Compound; Space group; Case; Method; Theoretical bandgap [eV]
NbIr4Al5; P4/mmm; (101) surface, 8.7 Å film; HSE; 0.00
CdZnS2; Pmc21; (010) surface, 6.9 Å film; HSE; 3.02
(11-20)-oriented CsReF6 surface; R-3; 12.1 Å film; r²SCAN; 0.30
Zr2VTe4; C2/m; -; PBEsol+DMFT; 0.00
(110)-oriented Rb2Co2NiS4 surface; Fmmm; 4.9 Å film; GGA-PBEsol; 0.00
MnRh6In5; Cmmm; -; BEEF-vdW; 0.00
(100)-oriented CaZn3Ga surface; I4mm; 4.2 Å film; GGA-PBEsol; 0.00
SrIn2P2; R-3m; -; r²SCAN; 0.64
Mn2Pd3Au6; C2/m; -; HSE; 0.00
YbPb3; -; (111) thin film, about 8 Å thick, with Pd for the outermost Pb; HISS; 0.00
Au2Ag8InSn; P-1; -; vdW-DF2; 0.00
Ti2Pt3Zn; C2/m; (100) surface, 8.2 Å film; HSE; 0.00